Computed values

We ran HSE06 on an ultrathin sheet of PbFBr (with the lattice vectors of PbFI) and found that its EA is 3.89 eV.